Simulation summary

According to HISS, the V_O–Al_Si pair in alpha-quartz SiO2 (P3221, trigonal) (net spin 0 μB at charge +1 and 1 μB at charge 0, in a metastable form at charge +1) (remark: it has rearranged away from the named sites; one charge is never the lowest (negative U); one vibration describes it poorly; such values missed their lab check) has a Huang Rhys factor (charge +1, from the geometry of charge 0) of 100, an effective phonon energy (charge +1, along the +1/0 configuration coordinate) of 30 meV, a Huang Rhys factor (charge 0, from the geometry of charge +1) of 110, an effective phonon energy (charge 0, along the +1/0 configuration coordinate) of 25 meV and an emission width at 0 K (hole capture at charge 0) of 0.66 eV.